Formula & Symmetry & System & Functional & Computed E$_{gap}$ [eV] \\
\hline
CdSn2Se2Te & Fmm2 & on the lattice of GeSn2Se2Te & HSE06 & 0.0 \\
C$_{2}$H$_{5}$O$_{3}$Re & P2$_{1}$/c & at a pressure of 4.5 GPa & optB88-vdW & 3.5 \\
TbPtC$_{2}$ & Amm2 & ε_[100] = -1%, uniaxial & PBEsol & 0.0 \\
CoPdS$_{2}$ & P-6m2 & - & PBEsol+SOC & 0.0 \\